First-principles data

## monoclinic ZrO2 (P21/c) alloyed with Sc and W at 6.25% and 3.12% of the metal sites, respectively, stress-free, one quasi-random Zr29Sc2WO64 cell
r²SCAN+rVV10 results
remark: not checked against measurements
Hill bulk modulus: 166 GPa
Hill shear modulus: 91 GPa

## Pca2₁ HfO2 with La on 12.5% and Mo on 6.25% of the cation sites, stress-free, one quasi-random Hf26La4Mo2O64 cell
DFT (LDA) results
remark: not checked against measurements; uncertain, as one strain is very soft
Hill bulk modulus: 199 GPa
Hill shear modulus: 89 GPa

## tetragonal (P42/nmc) ZrO2 with Y on 6.25% of the cation sites and H on 3.12% of the anion sites, stress-free, one quasi-random Zr30Y2O62H2 cell
r²SCAN+rVV10 results
remark: not checked against measurements
Hill bulk modulus: 189 GPa
Hill shear modulus: 76 GPa

## tetragonal (P42/nmc) Hf0.5Zr0.5O2 with La on 3.12% of the cation sites and P on 3.12% of the cation sites, stress-free, one quasi-random Hf15Zr15LaPO64 cell
r²SCAN+rVV10 results
remark: not checked against measurements; the tetragonal cell is distorted, and is tetragonal only on average
Hill bulk modulus: 142 GPa
Hill shear modulus: 39 GPa

## polar orthorhombic (Pca21) HfO2 with Ba on 6.25% of the cation sites and Ta on 12.5% of the cation sites, stress-free, one quasi-random Hf26Ta4Ba2O64 cell
DFT (LDA) results
remark: not checked against measurements
Hill bulk modulus: 211 GPa
Hill shear modulus: 104 GPa

## polar orthorhombic (Pca21) Hf0.5Zr0.5O2 with Sc on 6.25% of the cation sites and H on 3.12% of the anion sites, stress-free, one quasi-random Hf15Zr15Sc2O62H2 cell
hybrid DFT (HSE06) results
remark: not checked against measurements
Hill bulk modulus: 210 GPa
Hill shear modulus: 110 GPa

## polar orthorhombic HfO2 whose cation sites are 6.25% Y and 3.12% Ce, with 1.56% of the O sites vacant to compensate, stress-free, one quasi-random Hf29Y2CeO63 cell
r²SCAN+rVV10 results
remark: not checked against measurements
Hill bulk modulus: 218 GPa
Hill shear modulus: 108 GPa

## polar orthorhombic (Pca21) Hf0.5Zr0.5O2 with La on 12.5% of the cation sites and F on 6.25% of the anion sites, stress-free, one quasi-random Hf14Zr14La4O60F4 cell
hybrid DFT (HSE06) results
remark: not checked against measurements
Hill bulk modulus: 180 GPa
Hill shear modulus: 90 GPa

## Pca2₁ Hf0.5Zr0.5O2 with Sr on 3.12% and Ta on 6.25% of the cation sites, stress-free, one quasi-random Zr15Hf14Ta2SrO64 cell
DFT (r2SCAN) results
remark: not checked against measurements
Hill bulk modulus: 204 GPa
Hill shear modulus: 107 GPa